When an O vacancy near the interface of monoclinic ZrO2(001) on amorphous SiO2 (0.6 Å into the amorphous SiO2 from interface 1, at a site bonded to 1 Si + 1 Zr) is calculated with HSE (remark: one site in one model; one charge is only metastable; this method missed its lab check), the height of the -1/-2 charge-state transition level above the valence band maximum of monoclinic ZrO2 is 5.62 eV, the depth of the (-1/-2) transition level below the m-ZrO2 conduction-band edge is -0.42 eV, the E(-1/-2) − EV, with EV of amorphous SiO2 is 6.16 eV and the conduction band minimum of amorphous SiO2 minus the (-1/-2) charge transition level is 1.31 eV.
When the reaction H* + H* → H2(g) (recombinative desorption) at neighbouring atoms of two dimers in one row (Si-H and Sn-H) on hydrogen-terminated Si(001)-2×1 surface (lateral cell area of 2.36 nm²) is calculated with HSE06-D3(BJ)//r2SCAN+rVV10 (remark: r2SCAN+rVV10 missed its lab check on barriers), the Ea is 1.65 eV, the reverse barrier from the adsorbed products is 0.05 eV and the overall energy barrier including desorption (largest rise from any state to a later one) is 1.72 eV.
When C2H4(ads) on a-SiO2, Si-CH3 site density 4.1 /nm² (non-dissociative adsorption, θ = 0.69 nm⁻²) is calculated with r2SCAN+rVV10 (remark: one small patch, and a learned potential made the glass; at best metastable, as a reacted form is lower in r2SCAN+rVV10), the slab deformation energy is 0.00 eV, the ΔE_def of the adsorbate is 0.00 eV, the interaction energy of adsorbate and substrate frozen in their adsorbed geometries is -0.32 eV, the Ec^nl contribution to E_ads is -0.18 eV, the ΔE_ZPE on adsorption is 0.03 eV and the largest harmonic wavenumber of the adsorbed species is 3216 1/cm.
We ran r²SCAN on the Σ89 (13 3 0)[001] symmetric tilt grain boundary in bcc W (remark: not checked against measurements) and found that its work of separation W_sep to relaxed, clean crystal surfaces is 5.70 J m⁻² and its energy per unit area to cleave the defect-free crystal along the boundary planes is 8.39 J m⁻².
We ran RPBE on rescaled rev-vdW-DF2 geometries on out-diffusion of boron at the (111) face of rhodium (θ_B = 1.8 nm⁻², IS: lowest subsurface minimum at depth ≤ 2.15 Å, FS: lowest on-surface minimum) (remark: not checked against measurements) and found that its overall energy barrier without zero-point correction is 1.49 eV.
We ran ωB97X-D3(BJ) on gaseous Y(vinyl)Cl2⁻ (doublet, anion of: dichloro(vinyl)yttrium) and found that its ZPE is 1.138 eV, its harmonic wavenumber of the lowest-frequency vibration is 50 1/cm and its highest harmonic frequency is 3131 1/cm.
When SiH3Cl on unpassivated CoSi2(111), Si-Co-Si trilayer-terminated (non-dissociative adsorption, θ = 0.91 nm⁻²) is calculated with vdW-DF2 (remark: not checked against measurements; at best metastable, as a reacted form is lower in r2SCAN+rVV10), the adsorption energy, defined as E(adsorbate/surface) − E(surface) − E(free adsorbate) is -0.27 eV.
When a layer of adsorbed CH3O on Si-terminated HfSi(210) (lattice parameters b < c < a) (lateral cell area: 1.07 nm²) is calculated with rev-vdW-DF2 (remark: the surface itself rearranges; lies above a mixture of thinner and denser layers in rev-vdW-DF2; may be far too high, as forms that rebuild the surface were set aside), the WF at 13.1 per nm² is 2.31 eV and the layer-averaged Bader charge of the adsorbates at a surface density of 13.1 nm⁻² is -0.79 e.
When the reaction NH2* + H* → NH3(g) (recombinative desorption) at two neighbouring top atoms (Ga-NH2 and Ga-H) on otherwise hydrogen-terminated GaN(0001) surface with one substitutional magnesium atom on the nearest same-sublattice top-layer site not bonded to the reaction site (H coverage of 3/4 monolayer, surface supercell of 1.05 nm²) is calculated with r2SCAN+rVV10 (remark: this method missed its lab check on barriers; the surface rearranged as it relaxed), the Ea is 0.26 eV, the reverse barrier from the adsorbed products is 1.35 eV and the overall energy barrier including desorption (largest rise from any state to a later one) is 1.46 eV.
We ran RPBE//r2SCAN+rVV10 on the reaction N-AlMe2* + NH3 → N-AlMe(NH2)* + CH4 (co-reactant's ligand exchange; following N-H* + AlMe3 → N-AlMe2* + CH4; the grafted Al is bonded to one N and two NH2 of the surface) on β-Si3N4(0001), surface coverage 6.0 NH2 nm⁻² and 6.0 NH nm⁻² (lateral cell area of 1.50 nm²) (remark: r2SCAN+rVV10 missed its lab check on barriers) and found that its Ea (relative to the adsorbed state) is 1.76 eV, its ΔETS with reactants at infinite separation as reference is 1.70 eV and its reverse barrier from the adsorbed products is 2.47 eV.
When interstitial H (charge 0; as H on metal; nearest metals Zn at 1.9 Å, In at 2.0 Å, Ga at 2.6 Å, In at 2.9 Å and Zn at 3.0 Å) in In-Ga-Zn oxide (amorphous, 3:1:2 metal atomic ratio) is calculated with r²SCAN (remark: not checked against measurements; a learned potential made the glass; the structure isn't a minimum in HSE06; this form is never the stable one in HSE06), the second-moment width √M2 of the full In, Ga and H ESR hyperfine envelope is 28.2 mT, the rms EPR linewidth ΔB_rms (whole pattern, In, Ga and H hyperfine structure, top-contributing nucleus left out) is 13.9 mT and the participation ratio (PR) of the spin density as a fraction of a roughly 170-atom cell is 0.064.
When a surface O atom (bonded to Zn, and to Si of the adsorbate; 0.1 Å above the adsorbate-free surface's top heavy atom) beside the adsorbed product of the step O-H* + SiMe3(NMe2) → O-SiMe3* + HNMe2 on hydroxylated wurtzite ZnO(0001), with 5.6 bridging OH per nm² (coverage 0.92 per nm²) is calculated with HSE06 ΔSCF on r2SCAN+rVV10 geometries (remark: its lab check passed, but had no case like this; the slab has an unscreened polarization field; the slab's own field lowers the top's lines by roughly 0.2 eV against the substrate's; the product may have lower forms), the O 1s core-level binding energy (CLBE, from the surface's pre-adsorption vacuum level, aligned to one measured peak) is 533.64 eV and the O 1s binding energy shift relative to the substrate peak is 0.53 eV.
We ran r2SCAN+rVV10 on TiCl4 on the bare surface of amorphous HfO2 (non-dissociative adsorption, θ = 0.84 nm⁻²) (remark: partly dissociated, with a bond stretched by over 18%; one small patch, and a learned potential made the glass) and found that its slab deformation energy is 2.69 eV, its ΔE_def of the adsorbate is 3.49 eV, its interaction energy of adsorbate and substrate frozen in their adsorbed geometries is -9.35 eV, its Ec^nl contribution to E_ads is -0.59 eV, its ΔE_ZPE on adsorption is 0.03 eV and its largest harmonic wavenumber of the adsorbed species is 680 1/cm.
We ran detailed balance with unit sticking on optB88-vdW//rev-vdW-DF2 on adsorbed N(CH3)3 on Al-terminated θ-CuAl2(001) (remark: the same calculation in rev-vdW-DF2 missed its lab check on binding energies) and found that its log10 k_des(200 °C) in s⁻¹ is 6.6, its log10 k_des(300 °C) in s⁻¹ is 8.3 and its log10 k_des(400 °C) in s⁻¹ is 9.5.
When H at a vacancy trap site in Al in Fm-3m (H coordinated by 3 Al) is calculated with r²SCAN, the interstitial H–vacancy binding energy without zero-point correction (positive = attractive) is 0.46 eV and the ZPE-corrected binding energy of interstitial hydrogen to the vacancy (positive for attraction) is 0.46 eV.
When a Cl atom (bonded to 3 Mo of the surface) of reacted SiMe3Cl (split into C3H9Si (on Mo) and Cl (on Mo)) on bare Mo(110) (coverage 0.89 per nm²) is calculated with r2SCAN+rVV10 (remark: other products may be lower), the smallest r(Cl–Mo) to a substrate atom is 2.51 Å, the longest Cl–Mo bond length to the surface is 2.58 Å and the z − z(top heavy atom of the adsorbate-free surface) is 1.9 Å.